Simulation summary

Q: What does GGA-PBEsol give for a neutral hydrogen interstitial defect in HgSn<sub>2</sub>Pb<sub>3</sub>Te<sub>6</sub> (Pm, monoclinic) (24-atom simulation cell)?
A: The largest displacement of a host atom is 0.222 Å.

Task: estimate the rSCAN result for ordered Ba<sub>0.5</sub>Sr<sub>0.5</sub>IrO<sub>3</sub> (P3m1, trigonal).
Answer: density of states N(E) averaged over approximately E<sub>F</sub> ± 0.4 eV 0.437 states/eV per atom

Q: What does HSE give for a 2D form of SbSeCl (remark: doubtful)?
A: The conduction band minimum below the vacuum level is 4.38 eV.

Q: What does r²SCAN give for the (11-20) surface of TlCdAsBr6 (P312) (3.5 Å film)?
A: The computed lowest direct band-gap energy E<sub>dir</sub> is 2.364 eV.

Task: estimate the OFR2 result for AlAu<sub>3</sub>Ba<sub>4</sub> (Pmm2, orthorhombic).
Answer: density of states N(E) averaged over approximately E<sub>F</sub> ± 0.4 eV 0.791 states/eV per atom

Task: estimate the GGA-PBEsol result for a (110)-oriented film of LaO (roughly 10 Å in thickness, outermost La sites occupied by Nd).
Answer: mean nearest-neighbor separation 2.249 Å, vertical distance between the top and bottom atoms 8.773 Å and shortest interatomic distance between a substituted site and the remainder of the film 2.165 Å

Q: What does vdW-DF give for V<sub>2</sub>ScLuO<sub>8</sub> (I-4, tetragonal) (remark: doubtful)?
A: The electron effective mass m* is 2.16 mₑ.

Task: estimate the HSE result for the (100) Cu<sub>8</sub>P surface (I4/mmm, tetragonal) (d<sub>slab</sub> = 3.8 Å) (remark: doubtful).
Answer: vacuum work function 3.91 eV